Zr30Ag5In12Ga in I422 by DFT-PBEsol -> shear modulus 30 GPa, Young's modulus 82 GPa
BeScAlO4 in Pnma, orthorhombic by DFT-PBEsol -> shear modulus 108 GPa, Young's modulus 276 GPa
Nb3CuC2S2 in P3m1, trigonal by DFT (r2SCAN) -> shear modulus 105 GPa, Young's modulus 267 GPa
KAl7Si2F30 in R-3, rhombohedral by DFT (r2SCAN) -> shear modulus 42 GPa, Young's modulus 91 GPa
Ti6O7 in Fm-3m by DFT (r2SCAN) -> shear modulus 116 GPa, Young's modulus 300 GPa
Pt5Au in Pmmn, orthorhombic by DFT (r2SCAN) -> shear modulus 49 GPa, Young's modulus 137 GPa
MoIr5Pt3 in R-3m by DFT-PBEsol -> shear modulus 146 GPa, Young's modulus 383 GPa
Na2Co5O10 in P21/m, monoclinic by r2SCAN+U+rVV10 -> shear modulus 44 GPa, Young's modulus 113 GPa
Nb4Al4Si4C11 in R-3m by DFT (r2SCAN) -> shear modulus 170 GPa, Young's modulus 410 GPa
KHf4N5 in R-3m, rhombohedral by r2SCAN+rVV10 -> shear modulus 111 GPa, Young's modulus 277 GPa
Ba4CuTi3O12 in C2/m, monoclinic by r2SCAN+U -> shear modulus 70 GPa, Young's modulus 180 GPa
elpasolite cesium silver indium chloride by r2SCAN+rVV10 -> shear modulus 14 GPa, Young's modulus 38 GPa
chi-phase W5Re24 by DFT (r2SCAN) -> shear modulus 105 GPa, Young's modulus 287 GPa
La5Au2Bi3Sb2 in I4/mmm by r2SCAN+D4 -> shear modulus 25 GPa, Young's modulus 65 GPa
La2CuO2(O2)2 in P-1, triclinic by r2SCAN+U+rVV10 -> shear modulus 52 GPa, Young's modulus 140 GPa
NbFeAl in Imma, orthorhombic by DFT (r2SCAN) -> shear modulus 108 GPa, Young's modulus 265 GPa